Simulation summary

At the r²SCAN+rVV10 level, the etch reaction AlF3(s) + CO(g) → AlF3(CO)(g) of AlF3 bulk phase (R-3c) shows an overall reaction energy per atom removed of 2.69 eV.
At the DFT-r2SCAN level, interstitial-type H defect near the boundary of non-crystalline HfO2 on non-crystalline InGa3Zn2O8 (depth of 1.9 Å in amorphous InGa3Zn2O8 from interface 2, 1 O neighbor(s) in charge state +1, 1 In neighbor(s) in charge state -1, E_F = E_VBM of a-InGa3Zn2O8, referenced to molecular H2) (remark: one site in one model; includes a wider rearrangement of the stack; not checked against measurements) shows a formation energy (charge +1) of -2.44 eV.
At the r²SCAN+rVV10 level, the reaction GeH4(g) + Cl* → H* + GeH3Cl(g) (exchange with a surface group; the two bonds swap partners) at a surface Ge atom on Cl-covered Ge(110) (surface supercell of 1.36 nm²) (remark: not checked against measurements; includes a rearrangement after desorption; includes the strain of a crowded layer) shows a desorption energy of the gaseous product of -1.18 eV.
According to binary-encounter-Bethe (BEB) theory on Hartree-Fock orbitals with an ωB97M-V threshold, gaseous SbClBr2 (name: dibromochloroantimony) (remark: not checked against measurements) has a total electron-impact ionization cross section at 12 eV of 0.466 Å², a total electron-impact ionization cross section at 15 eV of 2.68 Å², a total electron-impact ionization cross section at 20 eV of 6.60 Å², a total electron-impact ionization cross section at 30 eV of 11.3 Å², a total electron-impact ionization cross section at 50 eV of 14.5 Å² and a total electron-impact ionization cross section at 70 eV of 14.7 Å².
At the ωB97M-V/C-PCM//B3LYP-D4 level, the aqueous oxidation of the Ge-Si bond of Ge(OSiH3)3-SiH3 (a cluster model of SiGe under its native oxide) by H2O2 (3 further explicit waters, etchant at 1 mol/L, multistep oxidation) (remark: this method missed its lab check; in ωB97M-V/SMD it lies below a neighboring minimum, so is no barrier from that side) shows a Gibbs energy of the first transition state relative to the separated reactants (Si-O forms and H transfer, 25 °C) of 72.5 kJ/mol.
At the rev-vdW-DF2 level, *SiCl3N(CH3)2 → *N(CH3)2 + *SiCl3 on the Si-terminated (111) facet of CoSi2 (remark: this method missed its lab check; only an estimate, as no saddle converged) shows an activation barrier from the adsorbed reactant of 1.15 eV and an energy of the transition state relative to the gas-phase reactant of 0.51 eV.
At the optB88-vdW//r²SCAN+rVV10 level, the reaction C2F3O2* + H2O → CF3COOH + OH* at a full inhibitor layer of CF3COOH (bound by CF3COOH + NH2* → C2O2F3* + NH3; 3.4 per nm²) on a-Si3N4 with 4.3 NH2/nm² and 4.3 NH/nm² (supercell area of 1.16 nm²) (remark: r2SCAN+rVV10 missed its lab check on layers' densities and losses; its edge-sharing tetrahedra may be unusually reactive; one patch of a glass that a learned potential made; the slab has a lower form) shows a reaction energy (from the separated reactants to the adsorbed products) of -0.81 eV, a reaction energy (from the separated reactants to the separated products) of 0.05 eV and a desorption energy of the gaseous product of 0.86 eV.
At the PBEsol (partly with r²SCAN force constants) + T-matrix and Boltzmann transport level, Pd on the Si site in 4H-silicon carbide (4H structure, defect on Si_h with net charge -1 and 3 unpaired electrons, carrier scattering not included, 1e20 defects per cm³, mean over crystal directions) (remark: the same calculation in r2SCAN missed its lab check on dopants that give free carriers; the defect's scattering is probably a little low; leaves out scattering by the defect's spin or reorientation; from a small supercell, whose images affect the defect strongly) shows a reduction of the lattice thermal conductivity at 300 K of 64 % and an added thermal resistivity at 300 K of 4.2 m K/kW.
At the DFT-r2SCAN level, an O atom (bonded to 2 In and 1 Ga; 2.66 Å from the defect) at an O vacancy holding one H (charge +1; as H on metal; the missing O was bonded to 3 In and 1 Ga; nearest metals Ga at 1.8 Å, In at 2.2 Å, In at 2.3 Å, In at 2.3 Å and In at 3.4 Å) in amorphous In-Ga-Zn oxide (In:Ga:Zn = 5:1:3) (remark: such values missed their lab check; a learned potential made the glass) shows a quadrupole coupling C_Q of ¹⁷O of 3.67 MHz and a field-gradient asymmetry η of 0.55.
According to r²SCAN+rVV10, single Co atom on freestanding 1T-HfS2 monolayer with one S vacancy in the top S layer (adsorption site on approach from below) (remark: the spin state depends on the k-mesh) has a Hirshfeld moment of Co of 0.29 μB and a net spin moment of 1 μB.
At the r²SCAN ΔSCF level, a Zn atom (neighbours O at 1.92, 1.97, 1.99 and 2.02 Å; nearest metal Zn at 2.71 Å; 2.52 Å from the defect) at interstitial H (charge +1; as a hydroxyl; nearest metals Zn at 2.4 Å, Zn at 2.4 Å, Zn at 2.4 Å, Zn at 2.5 Å and Zn at 2.5 Å) in a-InZnO (In:Zn = 1:5) (remark: not checked against measurements; a learned potential made the glass; without the cell's charged background, about 0.2 eV higher per unit of positive charge) shows a core-level Zn 2p binding-energy shift (relative to its element's mean in the defect-free film) of 0.05 eV.
According to LAK on r²SCAN geometries, an O atom (bonded to 3 Ga; 2.61 Å from the defect) at an O vacancy (charge 0; the missing O was bonded to 3 Ga; nearest metals Ga at 1.6 Å, Ga at 1.6 Å, Ga at 1.9 Å, Ga at 3.4 Å and Ga at 3.5 Å) in amorphous Ga2O3 (remark: such values missed their lab check; a learned potential made the glass) has a quadrupole coupling C_Q of ¹⁷O of 4.45 MHz.
According to r²SCAN+rVV10, SiH(NMe2)3 adsorbed on bare RuAl(110) (undissociated, 1.00 molecules/nm²) (remark: at best metastable, as a reacted form is lower in r2SCAN+rVV10) has a net Bader charge on the adsorbate of 0.02 e and a work function change on adsorption of -1.81 eV.
According to HSE06 + Boltzmann transport with a constant mean free path, SrHg3 (P6_3/mmc) (geometry optimized at the r²SCAN level) (remark: the same calculation in r2SCAN missed its lab check) has an apparent carrier density from the size of the mean Hall coefficient at 295 K of 4.25 ×10²² cm⁻³ and a Hall mobility at 295 K per nm of mean free path of 1.03 cm²/(V s).
At the scalar-relativistic PBE0 level, an isolated pair of neutral Sn and Pb atoms (lowest electronic state found, relative to the separate atoms) (remark: not checked against measurements) shows an interaction energy (0.4 Å apart) of 8867.2 eV, an interaction energy (0.45 Å apart) of 6221.2 eV, an interaction energy (0.5 Å apart) of 4521.2 eV, an interaction energy (0.6 Å apart) of 2552.5 eV, an interaction energy (0.7 Å apart) of 1484.5 eV and an interaction energy (0.8 Å apart) of 894.1 eV.
At the DFT-r2SCAN level, HfO2 (polar orthorhombic Pca2₁) doped with Mg on 3.12% of the cation sublattice and charge-balanced by vacancies on 1.56% of O sites (film orientation (111), +2% biaxial strain, Hf31MgO63 simulation cell, one quasi-random structure) (remark: not checked against measurements) shows a mean static permittivity (at fixed strain) of 24.1, a static permittivity normal to the film (at fixed strain) of 22.2, a mean optical permittivity of 4.62, a static permittivity along the long axis a (at fixed strain) of 20.0, a static permittivity along b (at fixed strain) of 26.3 and a static permittivity along the polar axis c (at fixed strain) of 26.0.
At the r²SCAN+rVV10 level, MoO2Cl2 adsorbed on a full inhibitor layer of HCOOH (bound by HCOOH → CHO2* + ½ H2; 5.6 per nm²), less one molecule per cell, on bare TiN(100) slab (supercell area of 1.78 nm²) (remark: not checked against measurements) shows a molecular adsorption energy (negative if bound) of -2.42 eV.
At the r²SCAN+rVV10//rev-vdW-DF2 level, CH3C(O)CHC(CH2)O* -> CH2C(O)CHC(CH2)O* + H* on PtSi(011) with Si termination, in the b < a < c setting (remark: not checked against measurements) shows a reaction energy (each species adsorbed separately) of -0.47 eV.
According to PBE0-D3(BJ) on r²SCAN+rVV10 geometries, one NO molecule in compacted SiO2 glass (at the minimum-energy site of one simulation cell, centre 2.82 Å from the closest atom of the guest-free glass, closest contact N···O = 2.65 Å) (remark: not checked against measurements; the glass is a bond-switching model; the search can miss sites where the gas takes an electron or reacts) has a solution energy (from the free gas, negative if bound) of -0.02 eV.
According to DFT-PBEsol, polar orthorhombic (Pca21) ZrO2 with Ti on 12.5% of the cation sites ((001) layer strained biaxially by 0%, random alloy modelled by a single Zr28Ti4O64 SQS, no domain walls, long axis as 1 and polarization direction as 3, fluorite taken as the nonpolar reference) (remark: not checked against measurements) has a piezoelectric constant d33,f of a clamped film (along its normal) of -8.09 pm/V.
At the transition-state theory with Eckart tunneling on CCSD(T)//ωB97X-D3(BJ) level, the silyl-transfer reaction SiH(CH3)3 + Si2H6 → CH3Si(CH3)2SiH3 + SiH4 in the gas phase (remark: not checked against measurements) shows a log10 of the rate constant in cm³ molecule⁻¹ s⁻¹ (100 °C, high-pressure limit) of -53.7, a log10 of the rate constant in cm³ molecule⁻¹ s⁻¹ (200 °C, high-pressure limit) of -45.4, a log10 of the rate constant in cm³ molecule⁻¹ s⁻¹ (300 °C, high-pressure limit) of -40.0 and a log10 of the rate constant in cm³ molecule⁻¹ s⁻¹ (400 °C, high-pressure limit) of -36.2.
According to DFT-HSE06, a single oxygen vacancy with an added NH unit near the amorphous HfO2/amorphous In2O3 heterointerface (1.3 Å from interface 1 on the amorphous In2O3 side) (remark: one site in one model; a nearby site is lower; a lower state of another sort isn't counted; a lower structure may be missing; the passivant doesn't stay bonded at the defect; includes a wider rearrangement of the stack; not checked against measurements) has a passivation reaction energy (negative if exothermic) exchanging atoms with N2 molecules and H2 molecules (Fermi level at mid-gap of amorphous In2O3) of 0.18 eV and a passivation reaction energy (negative if exothermic) from NH3, releasing H2 (Fermi level at mid-gap of amorphous In2O3) of 1.30 eV.
According to rev-vdW-DF2//r²SCAN+rVV10, the reaction InBr* + F* + SiBr4(g) → InBr2* + SiFBr3(g) at a top In atom (originally bonded to 6 F) on (01-12) facet of InF3 (cell area 1.17 nm²) (remark: not checked against measurements; a state may be metastable) has a reaction energy of the ligand's uptake of -0.60 eV.
According to r²SCAN ΔSCF on r²SCAN+rVV10 geometries, a surface Zn atom (bonded to 4 O; 2.6 Å below the adsorbate-free surface's top heavy atom) beside intact adsorbed pyridine on InGaZnO4 (amorphous, 6.9 surface OH per nm²) (adsorbate coverage of 0.86 per nm²) (remark: its lab check passed, but had no case like this; one small patch, and a learned potential made the glass; the surface is metastable, as it has a lower form; a bond of the surface opens) has a core-level Zn 2p3/2 binding-energy shift (relative to the substrate's own line) of -0.10 eV, an initial-state part of the Zn 2p3/2 shift (relative to the substrate's own line) of -0.31 eV and a final-state (screening) part of the Zn 2p3/2 shift (relative to the substrate's own line) of 0.21 eV.